Computed values

- CaTiSiO5 [C2/c]: BLYP E_f -3.16 eV/atom [experimental value: CaTiSiO5 (sphene): formation enthalpy = -2603 kJ/mol (298.15 K)]
- skutterudite LaRu4Sb12: r²SCAN+D4 E_f -0.43 eV/atom
- wurtzite CdS: rev-vdW-DF2 E_f -0.66 eV/atom [experimental value: formation enthalpy = -162 kJ/mol (α (hexagonal), 298 K)]
- orthorhombic Sr4V2O4(Se2O5)(SeO3)4 [Fdd2]: r²SCAN0 E_f -1.91 eV/atom